Simulation summary

SevenNet-l3i5 (machine-learned potential) gives ordered CoGe$_{0.25}$Si$_{0.75}$ (#4) a bulk modulus K of 195 GPa.
DFT (r2SCAN) gives KThCuS3 (Cmcm) an effective mass of electrons of 1.04 m_0.
DFT (PBE) gives IrNiCu (#156) a ρ$_{calc}$ of 13.65 g cm⁻³, an average nearest-neighbor distance of 2.543 Å, a lattice constant a of 2.652 Å, a cell length c of 6.284 Å and an avg. NN distance at the Ir site (12 neighbors) of 2.640 Å.
DFT (PBEsol) predicts that SnSiO4 (P21/c) (at 2 GPa) (remark: without LO-TO splitting) has a highest optical phonon frequency at Γ of 830 cm⁻¹.
DFT (PBE) gives RuNiSi (#216) (remark: without LO-TO splitting) a highest optical phonon frequency at Γ of 282 cm⁻¹.
DFT (PBE) predicts that MoTiCr2N4 (P2/m) (remark: doubtful: it includes the strain energy of another functional's geometry) has a formation enthalpy of -0.64 eV per atom.
DFT (PBE) gives Ge3Sn (P-3m1) (-1.6% biaxial strain in the (0001) plane) (remark: without LO-TO splitting) a highest optical phonon frequency at Γ of 266 cm⁻¹.
PBE+D3(BJ) gives ordered MoS$_{1.5}$Se$_{0.5}$ (#156) (under uniaxial strain of -3% in the [0001] direction) a reciprocal of the direction-averaged inverse hole effective mass of 0.640 m_0, a strain energy E$_s$ of 4.288 meV per atom and a σ$_{uniaxial}$ (tensile > 0) of -2.538 GPa.
PET-MAD-S 1.6 (machine-learned potential) gives Mo2Pt3Pd (Pmm2) an average volume per atom of 15.1 Å3/atom.
DFT (PBEsol) predicts that L12-ordered CoPd$_3$ has an average volume per atom of 13.7 Å3/atom.
DFT (PBEsol) gives InSbSe$_3$ (#160) (pressure: 8 GPa) a N(E) within ~0.2 eV of E$_F$ of 0.363 states/eV per atom.
DFT (r2SCAN) gives ZrSnS3Se (P3m1) (remark: doubtful: it includes the strain energy of another functional's geometry) a formation enthalpy of -1.12 eV per atom.
PET-MAD-S 1.6 (machine-learned potential) predicts that Si2GeSn (P3m1) has a formation enthalpy of 0.15 eV per atom.
DFT (LDA) predicts that B2 RhAl (pressure: 2.5 GPa) has a N(E) within ~0.2 eV of E$_F$ of 0.253 states/eV per atom and an average Fermi velocity of 5.936 10⁵ m/s.
PET-OMat-S (machine-learned potential) gives ordered PdGe$_{0.5}$Si$_{0.5}$ (#4) a Hill-averaged shear modulus G$_H$ of 21.81 GPa, a Hill-averaged Young's modulus of 61.26 GPa, a VRH Poisson's ratio of 0.404, a polycrystalline longitudinal elastic wave velocity v$_l$ of 4.025 km/s, a transverse sound velocity v$_t$ of the polycrystalline aggregate of 1.612 km/s and an elastic Debye temperature θ$_D$ of 218.0 K.
Experiment gives unstrained Si (Fd-3m) a density of 2.33 g/cm³ (bulk). DFT (PBEsol) predicts that Si (#12) (under uniaxial strain of +2.4% in the [100] direction) has a lattice constant a of 14.13 Å, a unit-cell edge length b of 3.833 Å, a cell length c of 6.284 Å, a ρ$_{calc}$ of 2.209 g cm⁻³, an average nearest-neighbor distance of 2.341 Å and a shortest Si–neighbor distance in the first coordination shell of 2.312 Å.